DFT results

With DFT (r2SCAN), we obtain for La4Pd5Cu2 in P2/m a heat of formation of -0.7 eV atom⁻¹.
With DFT (r2SCAN), we obtain for Ga2RhCa in Pnma a heat of formation of -0.7 eV atom⁻¹.
Calculations on Pu3AlTl2O12 in C2/m with DFT (r2SCAN) yield a heat of formation of -2.3 eV atom⁻¹.
Calculations on C11H9CuN2O6P in P-1 with r2SCAN+rVV10 yield a heat of formation of -0.5 eV atom⁻¹.